Task: estimate the MS2 result for InGaNSb [Pmc2_1, orthorhombic] (uniaxially strained by +2% along [001], zero transverse strain).
Answer: computed band gap 0.00 eV

Task: estimate the GW (G0W0@PBE) result for ScGaAl2O6 [R3].
Answer: computed band gap 6.48 eV

Q: What does PBEsol give for a free-standing 2D crystal of VS2 (in-plane uniaxial ε = +3%, ⊥ shortest lattice translation, other dimensions kept constant)?
A: The work function is 6.00 eV.

Task: estimate the PBE result for TiGeO4 [P-42_1m, tetragonal] (biaxial ε∥ = -2.25%, (001) plane).
Answer: volume 9.9 Å³ per atom